DFT results

DFT-LDA run on tetragonal ordered Cs1.5Rb0.5Se in P-4m2 (remark: without LO-TO splitting) finished: highest-frequency Γ mode without LO–TO splitting = 115 1/cm
r²SCAN run on tetragonal Ag2 Ge1 Te4 Zn1 in I-42m finished: E_f = -0.2 eV atom⁻¹
r2SCAN+rVV10 run on Ti2ZrS5Se in P3m1 finished: lattice parameter a = 3.528 angstrom, cell parameter along the c axis = 17.51 angstrom, mass per unit volume = 3.750 g cm⁻³, average nearest-neighbor distance = 2.485 angstrom
vdW-DF-C09 run on tetragonal Ge1 P2 Sr1 in I-42d finished: theoretical direct band gap = 1.384 eV
r2SCAN+rVV10 run on MnF3 in Pm-3m finished: magnetization M = 1.0 μ_B/atom
r²SCAN run on tetragonal Mg2 Sc1 Sn1 in P4/mmm finished: lattice parameter a = 4.356 angstrom, cell parameter along the c axis = 4.568 angstrom, mass per unit volume = 4.066 g cm⁻³, average nearest-neighbor distance = 3.080 angstrom
SevenNet-0 (machine-learned potential) run on tetragonal Al1 H1 O3 Sr2 in I4mm finished: Voigt–Reuss–Hill shear modulus = 49.79 GPa, E_VRH = 125.4 GPa, single-crystal elastic constant C11 = 157.3 GPa, single-crystal elastic constant C12 = 77.36 GPa, single-crystal elastic constant C13 = 54.07 GPa, single-crystal elastic constant C33 = 113.0 GPa
MS-PBEl run on tetragonal Hg1 Ta5 in P4/mmm finished: theoretical energy band gap = 0.0 eV